Computed values

compound	space group	case	theory	longest distance from Ge to its first shell of neighbours [Å]	change in volume [%]
Ge$_2$Si$_5$C$_5$	Cm, No. 8	pressure: 1.5 GPa	PBE	2.306	-1.138